According to ωB97X-D3(BJ), gaseous La(NMe2)2(OH)⁻ (doublet, anion of: bis(dimethylamido)(hydroxo)lanthanum) has a lanthanum–nitrogen distance (centre to ligand) of 2.348 angstrom, a La–O separation of 2.224 angstrom, an angle N-La-N of 105 deg, a N-La-O bond angle (min.) of 109 deg and a ∠(N–La–O)_max of 111 deg.